Simulation summary

| compound | space group | case | theory | remark | formation energy [eV] |
|---|---|---|---|---|---|
| Cd3Pb3S5Se | P1, no. 1 | neutral Cd on the Pb site (site 2 of 3), 24-atom simulation cell, with respect to the elemental phases | DFT (PBEsol) | - | 0.1 |
| Au4S3Tl2 | Pmmn, no. 59 | neutral S on the Au site (site 1 of 2), 36-atom simulation cell, with respect to the elemental phases | DFT (PBEsol) | - | 1.2 |
| Al4N2PAs | R3m | neutral P-on-As antisite, 32-atom cell, from the pure elements | r2SCAN meta-GGA | - | -0.7 |
| BaSrPt8B2 | P6/mmm | neutral Ba interstitial, 36-atom cell, from the pure elements | HSE06 hybrid DFT | doubtful: it includes the strain energy of another functional's geometry | 3.8 |
| ordered ZrPdAgIn0.5Al0.5 | P-4m2, no. 115 | neutral In on the Pd site, 32-atom simulation cell, with respect to the elemental phases | HSE06 hybrid DFT | doubtful: it includes the strain energy of another functional's geometry | 1.8 |
| NiSi3V12 | Pmmm, no. 47 | neutral vacant Si site (site 2 of 2), 32-atom simulation cell, with respect to the elemental phases | PET-MAD-S 1.6 (machine-learned potential) | - | 4.6 |
| ScIn3S6 | P21/m | neutral S vacancy (site 5 of 6), 40-atom cell, from the pure elements | DFT (PBEsol) | - | 2.8 |
| Al5Co6Ta | Cmmm, no. 65 | neutral vacant Al site (site 3 of 3), 36-atom simulation cell, with respect to the elemental phases | PET-OMat-S (machine-learned potential) | - | 2.7 |
| CFe2Ge2ScY | Cm, no. 8 | neutral Fe on the C site, 28-atom simulation cell, with respect to the elemental phases | r2SCAN meta-GGA | - | 3.4 |
| ordered In0.375Al0.625P0.125As0.875 | Cm, no. 8 | neutral Al on the As site (site 7 of 7), 48-atom simulation cell, with respect to the elemental phases | DFT (PBEsol) | - | 3.6 |
| HgMgS3Zn | P3m1, no. 156 | neutral vacant Zn site (site 2 of 2), 48-atom simulation cell, with respect to the elemental phases | r2SCAN meta-GGA | - | 4.2 |
| TaNb7P8 | Amm2 | neutral Ta-on-Nb antisite (site 2 of 5), 32-atom cell, from the pure elements | HSE06 hybrid DFT | doubtful: it includes the strain energy of another functional's geometry | 0.2 |
| Ag2NiZn5 | I4/mmm, no. 139 | neutral vacant Zn site (13-fold site), 32-atom simulation cell, with respect to the elemental phases | DFT (PBEsol) | - | 0.2 |
| Au5Pd5Sc2 | C2/m, no. 12 | neutral vacant Pd site (next to 5 Au, 4 Pd and 3 Sc), 36-atom simulation cell, with respect to the elemental phases | HSE06 hybrid DFT | doubtful: it includes the strain energy of another functional's geometry | 1.7 |
| Al5InP2Sb4 | P1, no. 1 | neutral vacant P site (next to 3 Al and 1 In), 36-atom simulation cell, with respect to the elemental phases | HSE06 hybrid DFT | doubtful: it includes the strain energy of another functional's geometry | 3.5 |
| AgAuMg2 | P4/mmm, no. 123 | neutral interstitial N, 32-atom simulation cell, with respect to the elemental phases | HSE06 hybrid DFT | doubtful: it includes the strain energy of another functional's geometry | 1.2 |
| UV2 | Fd-3m | neutral U vacancy, 24-atom cell, V-rich | TPSS | doubtful: it includes the strain energy of another functional's geometry | 5.3 |
| Re7Si6U4 | Im-3m, no. 229 | neutral vacant U site, 34-atom simulation cell, with respect to the elemental phases | r2SCAN meta-GGA | - | 4.0 |
| CuSi3Sr | I4mm, no. 107 | neutral vacant Sr site, 25-atom simulation cell, with respect to the elemental phases | mBEEF | doubtful: it includes the strain energy of another functional's geometry | 3.0 |
| MgScPd4Sn2 | R-3m | neutral Sn vacancy, 32-atom cell, from the pure elements | r2SCAN meta-GGA | - | 2.3 |
| Al5MoNbTi | P4/mmm, no. 123 | neutral vacant Al site (next to 6 Al, 2 Mo, 2 Nb and 2 Ti), 32-atom simulation cell, with respect to the elemental phases | DFT-LDA | doubtful: it includes the strain energy of another functional's geometry | 2.2 |
| Al2O6W | P-31m, no. 162 | neutral vacant Al site, 27-atom simulation cell, with respect to the elemental phases | LAK | - | 12.1 |
| InMg7 | Fm-3m, no. 225 | neutral vacant In site, in the magnesium-rich limit, using a cell of 64 atoms | r2SCAN meta-GGA | doubtful | 1.0 |
| Cu2Pt3 | P4/m, no. 83 | neutral vacant Cu site, in the platinum-rich limit, using a cell of 30 atoms | DFT (PBEsol) | - | 1.3 |